Q: What does harmonic transition-state theory on RPBE//rev-vdW-DF2 give for the reaction Al(CH3CH(CH2)CH3)3Cl* + Ir(CO)3* → Al(CH3CH(CH2)CH3)2Cl* + Ir(CH3CH(CH2)CH3)(CO)3* on Al/Ir-terminated IrAl(110) (remark: a bond is so stretched that an adsorbate may be little more than its pieces; the barrier may be far too high, as the path may not begin at the reactant's lowest pose; the path may not begin at the reactant's pose)?
A: The log10 of the forward rate constant in s⁻¹ (200 °C, per site at unit coverages) is -3.8, the log10 of the forward rate constant in s⁻¹ (300 °C, per site at unit coverages) is -1.1 and the log10 of the forward rate constant in s⁻¹ (400 °C, per site at unit coverages) is 0.8.

Task: estimate the PBE0-D3(BJ)//ωB97X-D3(BJ) result for the gas-phase ion-pair formation e⁻ + C2F4 → C2F3⁺ + F⁻ + e⁻ (parent molecule: tetrafluoroethylene) (remark: not checked against measurements; a ground state's spin is unsure).
Answer: thermochemical threshold energy at 0 K 11.96 eV

Q: What does RPBE on r²SCAN geometries give for Si migration by the vacancy mechanism in W2C (space group P-31m) (on W's site, paired with a vacancy of W) (remark: not checked against measurements)?
A: The solute-vacancy binding energy (positive if they attract) is 0.99 eV.

Task: estimate the HSE06 on r²SCAN+rVV10 geometries result for monoclinic (P21/c) HfO2 with Sr on 3.12% of the cation sites and compensating vacancies on 1.56% of the O sites (clamped to the polar phase's (001) plane at +3% biaxial strain, in its own lowest orientation, one quasi-random Hf31SrO63 cell) (remark: not checked against measurements).
Answer: energy relative to the polar Pca21 film -109.5 meV per formula unit

Task: estimate the HSE06 on r²SCAN geometries result for an O atom (bonded to 2 In and 1 Zn; 3.00 Å from the defect) at an O vacancy holding two H (charge +2; as one H on metal and a hydroxyl; the missing O was bonded to 1 In, 1 Ga and 2 Zn; nearest metals Ga at 1.9 Å, Zn at 2.1 Å, Zn at 2.5 Å, In at 2.6 Å and Ga at 3.5 Å) in a-InGaZnO₄ model prepared by cooling at 3 K/ps (remark: such values missed their lab check; a learned potential made the glass; includes a lasting rearrangement of the glass).
Answer: quadrupole coupling C_Q of ¹⁷O 5.90 MHz

Q: What does r²SCAN+rVV10//rev-vdW-DF2 give for HCOO adsorbed on (110)-oriented Mo precovered with ethylbenzene at 1.7 × 10¹⁴ molecules/cm² (1.75 nm² cell, PhEt: ethylbenzene) (remark: the same calculation in rev-vdW-DF2 missed its lab check on clean surfaces; the search may have missed a lower arrangement of the layer; the clean surface's cell may differ in width)?
A: The change in adsorption energy from the clean surface (positive if weaker) is -0.12 eV.

Task: estimate the B2GP-PLYP-D3(BJ)//ωB97X-D3(BJ) result for the gas-phase dissociation CuH(dmap) → CuH + dmap (dmap: 1-dimethylamino-2-propoxo) (remark: not checked against measurements).
Answer: bond dissociation energy at 0 K 2.33 eV

Q: What does optB88-vdW//r²SCAN+rVV10 give for the reaction HfCp2Cl2 → Hf(C5H5)2Cl* + Cl* (HfCp2Cl2 = dichlorobis(cyclopentadienyl)hafnium) at a full inhibitor layer of acetic acid (bound by AcOH → C2H3O2* + ½ H2; 7.6 per nm²), less one molecule per cell, on bare Ru(0001) (1.57 nm² cell) (remark: not checked against measurements; an unconfirmed saddle)?
A: The transition-state energy (relative to the separated reactants) is 1.21 eV, the activation barrier (from the adsorbed state) is 1.85 eV and the shift of the transition-state energy by the inhibitor (inhibited less uninhibited surface, each at its best site) is 2.74 eV.

Task: estimate the scalar-relativistic r²SCAN result for an isolated pair of neutral Al and Pt atoms (lowest electronic state found, positive if the Pt end is positive).
Answer: dipole moment (2 Å apart) -1.08 D

Q: What does rev-vdW-DF2//PBE0-D3(BJ) give for the gas-phase reaction Co(iPr-amd)2 → Co(iPr-amd)(CH3) + CH3CH(CH3)NCNCH(CH3)CH3 (iPr-amd: N,N'-diisopropylacetamidinate) (remark: the same calculation in ωB97M-V missed its lab check on main-group barriers; the saddle lies below the separated products; a bond opens before this saddle, over an unknown barrier)?
A: The activation enthalpy at 298 K (one step) is 202.9 kJ/mol.

Task: estimate the RPBE on r²SCAN+rVV10 geometries result for one Cr atom on free-standing pristine monolayer 1T-ZrS2 (remark: the same calculation in r2SCAN+rVV10 missed its lab check).
Answer: binding energy (at its deepest site, against the free atom, positive if bound) 2.47 eV

Task: estimate the LAK on r²SCAN geometries result for a Ga atom (neighbours O at 1.81, 1.83 and 1.86 Å; nearest metal Zn at 2.82 Å; 1.77 Å from the defect) with the most spin in its sphere at an O vacancy (charge +1; the missing O was bonded to 2 Ga and 1 Zn; nearest metals Ga at 1.8 Å, Ga at 1.8 Å, Zn at 2.1 Å, Ga at 2.9 Å and Zn at 3.5 Å) in amorphous mixed oxide of indium, gallium and zinc in the atomic proportions 1:3:2 (remark: not checked against measurements; a learned potential made the glass; the isotropic part lacks core polarization; this form is never the stable one in HSE06).
Answer: isotropic ⁶⁹Ga hyperfine coupling 961 MHz, principal ⁶⁹Ga hyperfine value (smallest in size) 902 MHz, principal ⁶⁹Ga hyperfine value (middle in size) 908 MHz and principal ⁶⁹Ga hyperfine value (largest in size) 1073 MHz

Q: What does ωB97M-V//ωB97X-D3(BJ) give for the gas-phase dissociative ionization e⁻ + B(vinyl)Cl2 → B(vinyl)Cl⁺ + Cl + 2 e⁻ (remark: not checked against measurements)?
A: The thermochemical threshold energy at 0 K is 11.81 eV.

Q: What does r²SCAN+rVV10 give for the reaction Si-H + NH3 → Si-NH2 + H2 of one molecule with one Si-H bond in hydrogenated amorphous silicon carbonitride (SiCN:H) with 39% H (modelled as Si36N22C28H54) (at one 1.49 Å bond picked for a low product, with the attacked Si bonded to 1 H, 2 N and 1 C, and the leaving H to 1 Si, in the product) (remark: the glass is a bond-switching model)?
A: The Bader charge of the attacked Si is 3.02 e and the Bader charge of the molecule's N is -1.63 e.

Q: What does HSE give for a Si atom (bonded to 4 C at 1.88 to 1.89 Å; 6.4 Å into the 4H-SiC from the interface at the C face (000-1) of 4H-SiC) in a stack of nitrided SiO2 on the polar faces of 4H-SiC (remark: one small model of the interface)?
A: The intrinsic-atomic-orbital (IAO) charge of Si (ground state) is 1.07 e.

Task: estimate the r²SCAN+rVV10 result for cation-deficient wurtzite Al₀.₇₅Sc₀.₂₅N with 2.08% of cation sites vacant to compensate Hf on 6.25% of cation sites ((0001) layer biaxially strained by 0%, one Al₃₂Sc₁₂Hf₃N₄₈ quasirandom cell, no configurational averaging).
Answer: effective coordination number of N 3.7 and mean bond length of N 1.942 Å

Q: What does r²SCAN+rVV10 give for wurtzite ZnO alloyed with Li and Al at 25% and 25% of the cation sites, respectively (unstressed, disorder represented by a single Zn₂₄Li₁₂Al₁₂O₄₈ quasirandom cell) (remark: not checked against measurements)?
A: The static permittivity perpendicular to c (at fixed strain) is 8.26 and the static permittivity along c (at fixed strain) is 8.71.

Q: What does HSE give for hydrogen interstitial (H_i) in amorphous In-Ga oxide with In:Ga = 2:1 (N = 180 atoms, sample 1, EF − E_CBM = 0, with respect to ½H₂) (remark: a learned potential made the glass; not checked against measurements)?
A: The formation energy at the most stable site (charge +1) is -1.33 eV, the formation energy at the most stable site (charge -1, counting only the hydride at -1) is 1.12 eV and the formation energy at the most stable site (charge -1, as a hydroxyl beside two trapped electrons) is 0.23 eV.

Q: What does DD-PBE0 on HSE06 geometries give for interstitial C neighboring an Al substitutional on Si in 4H-silicon carbide (4H, Si(k) site, q = 0, S = 1/2, approx. Cs symmetry)?
A: The net spin on all the Al atoms is 0.00 electrons, the net spin on all the C atoms is 0.76 electrons and the net spin on all the Si atoms is 0.24 electrons.

Q: What does LAK on r²SCAN geometries give for a Ga atom (bonded to 5 O; 3.76 Å from the defect) at interstitial H (charge -1; as H on metal; nearest metals Ga at 1.6 Å, In at 1.8 Å, Ga at 3.3 Å, In at 3.3 Å and In at 3.5 Å) in a-InGaO (In:Ga = 1:1) (remark: such values missed their lab check; a learned potential made the glass; usually not the lowest form at this charge; includes a lasting rearrangement of the glass)?
A: The quadrupole coupling C_Q of ⁷¹Ga is -20.2 MHz.

Q: What does r²SCAN+rVV10 give for a lone Ag adatom on Ti-terminated TiN(111) with nothing else adsorbed (remark: this method missed its lab check on metal adatoms; the slab's magnetism may be an artefact)?
A: The adsorption energy from the free atom (negative if bound) is -3.228 eV.

Q: What does ωB97M-V//r²SCAN+rVV10 give for the etch reaction ScF3(s) + 3 H(Me2amd)(g) → Sc(Me2amd)3(g) + 3 HF(g) (Me2amd = N,N'-dimethylacetamidinate) of bulk ScF3 (space group Pm-3m) (remark: only r2SCAN+rVV10 has a lab check's verdict)?
A: The overall reaction energy per atom removed is 4.76 eV.

Task: estimate the HSE06 on r²SCAN geometries result for InAs:S (F-43m, [S] = 1.1×10²¹ cm⁻³, 6.25% of the As sublattice) (periodically arranged neutral impurities, cell dimensions from r2SCAN+rVV10 for the undoped crystal, no spin-orbit interaction) (remark: this method missed its lab check).
Answer: calculated change in the band gap on doping (between the host-like band edges) -0.085 eV

Q: What does HSE06-D3(BJ)//r²SCAN+rVV10 give for the reaction GeCl2(g) + Cl* → GeCl3* (insertion in a surface bond) at a surface Ge atom next to Ge on Cl-covered Si(001)-2×1 (2.36 nm² cell) (remark: not checked against measurements)?
A: The activation barrier (from the adsorbed state) is 0.67 eV, the transition-state energy (relative to the separated reactants) is 0.19 eV, the reverse barrier is 1.01 eV and the overall barrier (largest rise from any state to a later one) is 0.67 eV.